Calculated properties

Q: What does HISS give for S on C's site next to interstitial H in 4H-SiC (space group P63mc) (on the quasi-cubic site of C, net spin 0 μB at charge +3 and 1 μB at charge +2) (remark: a lower electronic state was found; it has rearranged away from the named sites; one charge is never the lowest (negative U); the pair isn't bound at some charges; one vibration describes it poorly; from an extrapolated curve; such barriers missed their lab check, and real ones can be far lower)?
A: The classical capture barrier from the configuration-coordinate curves (electron capture at charge +3) is 0.06 eV.

Task: estimate the HSE06 hybrid DFT result for O on N's site next to a vacancy of N in β-Si3N4 (space group P63/m) (on the N site with 3 Si neighbours at a mean 1.73 Å and the N site with 3 Si neighbours at a mean 1.74 Å, net spin 0 μB at charge -2 and 1 μB at charge -3) (remark: such barriers missed their lab check, and real ones can be far lower).
Answer: classical capture barrier from the configuration-coordinate curves (electron capture at charge -2) 0.03 eV and Marcus capture barrier (electron capture at charge -2) 0.03 eV

Q: What does HSE06 hybrid DFT give for Au on Ga's site in β-Ga2O3 (space group C2/m) (on the Ga site with 6 O neighbours at a mean 2.00 Å, net spin 1 μB at charge -1 and 0 μB at charge -2) (remark: it has rearranged away from the named sites; a lower electronic state was found; one vibration describes it poorly; the host also self-traps holes; such barriers missed their lab check, and real ones can be far lower)?
A: The classical capture barrier from the configuration-coordinate curves (hole capture at charge -2) is 2.09 eV and the Marcus capture barrier (hole capture at charge -2) is 0.48 eV.

Task: estimate the HSE06 hybrid DFT result for the Nᵢ-Ti_{Hf} complex in monoclinic hafnium(IV) oxide (space group P2₁/c) (total spin moment of 1 μB in the -2 charge state and 0 μB in the -3 charge state, with a metastable structure in the -2 charge state) (remark: one charge is never the lowest (negative U); the same atoms are lower as another defect; the host also self-traps holes; from an extrapolated curve; such barriers missed their lab check, and real ones can be far lower).
Answer: classical capture barrier from the configuration-coordinate curves (hole capture at charge -3) 0.22 eV

Q: What does HSE06 hybrid DFT give for Zr_{Al} in α-aluminum(III) oxide (space group R3̄c) (spin-polarized, total moment 1 μB at charge state 0 and 2 μB at charge state -1) (remark: such barriers missed their lab check, and real ones can be far lower)?
A: The classical capture barrier from the configuration-coordinate curves (electron capture at charge 0) is 0.03 eV and the Marcus capture barrier (electron capture at charge 0) is 0.03 eV.